DFT results

[DFT (PBEsol)] K₂AgSbO₄ (space group I4̄), -1% (001) biaxial strain (remark: without LO-TO splitting): highest Γ-point phonon frequency = 665 1/cm
[r2SCAN meta-GGA] CdHg3STe3 (space group Amm2), +1.6% biaxial strain in the (001) plane, other dimensions held (remark: without LO-TO splitting): highest Γ-point phonon frequency = 200 1/cm
[HSE06+D3(BJ)] HfSn₂S₆ (space group R3̄), external pressure of 2 GPa (remark: without LO-TO splitting): highest Γ-point phonon frequency = 352 1/cm
[r2SCAN meta-GGA] YIn₂S₃ (space group P3̄m1) (remark: without LO-TO splitting): highest Γ-point phonon frequency = 260 1/cm
[r2SCAN meta-GGA] MnFe₅ (space group F4̄3m), external pressure of 5 GPa (remark: without LO-TO splitting): highest Γ-point phonon frequency = 474 1/cm
[r2SCAN meta-GGA] In₅PAs₂Sb₂ (space group Imm2) (remark: without LO-TO splitting): highest Γ-point phonon frequency = 307 1/cm
[DFT (PBEsol)] HfSiC₂ (space group R3m) (remark: without LO-TO splitting): highest Γ-point phonon frequency = 780 1/cm
[r2SCAN meta-GGA] Cs₂TlCl₅ (space group I4mm) (remark: without LO-TO splitting): highest Γ-point phonon frequency = 281 1/cm
[r2SCAN meta-GGA] NbW₂Mo₉ (space group Immm), -1.5% (010) biaxial strain (remark: without LO-TO splitting): highest Γ-point phonon frequency = 278 1/cm
[BLYP] La₂AgSi (space group Fm3̄m) (remark: without LO-TO splitting): highest Γ-point phonon frequency = 151 1/cm
[HSE06 hybrid DFT] LaZnGa2 (space group P4/mmm) (remark: without LO-TO splitting): highest Γ-point phonon frequency = 170 1/cm
[r2SCAN meta-GGA] NaBrCl₂ (space group P6₃/mmc) (remark: without LO-TO splitting): highest Γ-point phonon frequency = 311 1/cm
[HSE06 hybrid DFT] Tl₄Bi (space group P3̄m1) (remark: without LO-TO splitting): highest Γ-point phonon frequency = 76 1/cm
[EAM (force field)] Ta10MoW (space group C2/m), +0.75% biaxial strain in the (001) plane (remark: without LO-TO splitting): highest Γ-point phonon frequency = 197 1/cm
[r2SCAN meta-GGA] Ag2In2Se3S (space group Pm) (remark: without LO-TO splitting): highest Γ-point phonon frequency = 342 1/cm
[MACE-MPA-0 (machine-learned potential)] Mg₂Nb₂Ti (space group I4/mmm), constrained to the Mg₂Hf₂Ti lattice (remark: without LO-TO splitting): highest Γ-point phonon frequency = 202 1/cm
[DFT (PBEsol)] Ti₄TaCo₃ (space group P4/mmm), [110] axis strained by +1.6%, remaining dimensions unchanged (remark: without LO-TO splitting): highest Γ-point phonon frequency = 319 1/cm
[DFT (PBEsol)] ordered Zr₀.₅Hf₁.₅Ta (space group P4/mmm) (remark: without LO-TO splitting): highest Γ-point phonon frequency = 150 1/cm
[DFT (PBEsol)] ordered Zn₀.₂₅Hg₀.₇₅S (space group R3m) (remark: without LO-TO splitting): highest Γ-point phonon frequency = 317 1/cm
[PET-OMat-S (machine-learned potential)] Cd₃MoN₄ (space group Pmn2₁) (remark: without LO-TO splitting): highest Γ-point phonon frequency = 817 1/cm
[r2SCAN+D3(BJ)] Zn₃AsBr₃ (space group Pm) (remark: without LO-TO splitting): highest Γ-point phonon frequency = 305 1/cm
[DFT (PBEsol)] ordered Hf₀.₅Zr₁.₅Pt (space group P4mm) (remark: without LO-TO splitting): highest Γ-point phonon frequency = 227 1/cm
[PET-OMat-S (machine-learned potential)] K₂ZnGeCl₆ (space group R3) (remark: without LO-TO splitting): highest Γ-point phonon frequency = 331 1/cm
[HSE06 hybrid DFT] BaSrZnMoO6 (space group F-43m) (remark: without LO-TO splitting): highest Γ-point phonon frequency = 836 1/cm